Calculated properties

A Ge-for-Ga substitution neighboring a Fe-for-Ga substitution in β-Ga2O3 (C2/m) (charge +1, spin 5/2, on the Ga site with 4 O at a mean 1.84 Å and the Ga site with 6 O at a mean 2.00 Å, about C1 symmetry, nucleus: Fe with 6 O at 1.93 to 2.22 Å, part of the defect and with the most spin) was studied in hybrid DFT (HSE06) (remark: transition-metal guests' couplings missed their lab check; the orbital term is left out, and may be large), where its ⁵⁷Fe hyperfine principal value of smallest magnitude equals -20.4 MHz, its ⁵⁷Fe hyperfine principal value of intermediate magnitude equals -20.7 MHz, its ⁵⁷Fe hyperfine A-tensor principal value (largest in magnitude) equals -20.8 MHz and its core polarisation contribution to the ⁵⁷Fe Fermi contact coupling equals -30.0 MHz.